cubic Pb4Te3S (Pm-3m)
functional: B3PW91
remark: doubtful: it includes the strain energy of another functional's geometry
mixing enthalpy with respect to Fm-3m PbS and Fm-3m PbTe: 62.49 meV atom⁻¹

tetragonal Pb2TeS (P4/mmm)
functional: PET-OMat-S (machine-learned potential)
mixing enthalpy with respect to Fm-3m PbS and Fm-3m PbTe: 76.82 meV atom⁻¹